Within r2SCAN and HSE06, W₂ZnCuSr₄O₁₂ (P4/m, No. 83) is found to have a strongest infrared line of 295 cm-1, a strongest infrared line's intensity of 4248 km/mol, a total infrared intensity of 21261 km/mol and a highest polar longitudinal frequency of 775 cm-1. Within r2SCAN+rVV10 and r2SCAN, KSn2Br5 (I4/mcm) is found to have a strongest infrared line of 17 cm-1, a strongest infrared line's intensity of 730 km/mol, a total infrared intensity of 1347 km/mol and a highest polar longitudinal frequency of 187 cm-1.